Computed values

mercury (Hg) [#191] by r²SCAN → interband ε_2 at 3 eV 19, interband ε_2 at 5 eV 2.3
Mg4Zn2Al [R-3m] by r²SCAN → real part of the dielectric constant at a wavelength of 633 nm -28, imaginary part of the dielectric constant at a wavelength of 633 nm 23
ZrMnNi6 [#123] by r²SCAN → calculated electronic band gap 0.00 eV
Sr2Ni4AlGe3 [P-4m2] by r²SCAN → interband ε_2 at 0.5 eV 88, interband ε_2 at 0.75 eV 42, interband ε_2 at 1 eV 26, interband ε_2 at 1.25 eV 21, interband ε_2 at 1.5 eV 14, interband ε_2 at 2 eV 12
SrRuO4F [#12] by r²SCAN → max. atomic-sphere spin moment m_s 0.36 μ_B
La2Pd4Sn3 [#64] by r²SCAN → number of electrons in occupied 5s states per Sn atom 1.4, barycentre of the filled part of the Sn 5s band referenced to the Fermi energy -7.70 eV, number of electrons in occupied 5p states per Sn atom 2.7, barycentre of the filled part of the Sn 5p band referenced to the Fermi energy -2.99 eV
Sr2YMn2AlO7 [Ima2] by r²SCAN+U → Bader partial charge averaged over Sr sites 1.59 e, Bader partial charge averaged over Y sites 2.19 e, Bader partial charge averaged over Mn sites 1.43 e, Bader partial charge averaged over Al sites 2.55 e, Bader partial charge averaged over O sites -1.54 e
Na2AgICl6 [P1] by r²SCAN+rVV10 → VB1–VB2 splitting 0.70 eV